Computed values

Calculations on an O atom (bonded to 1 In, 1 Ga and 1 Zn; 3.73 Å from the defect) at interstitial H (charge +1; as a hydroxyl; nearest metals Ga at 2.4 Å, Zn at 2.5 Å, Zn at 2.7 Å, Zn at 2.8 Å and Ga at 2.9 Å) in InGaZnO4 in the amorphous state with DFT-r2SCAN (remark: such values missed their lab check; a learned potential made the glass; includes a lasting rearrangement of the glass) yield a ¹⁷O C_Q of 5.63 MHz and an electric field gradient asymmetry parameter of 0.62.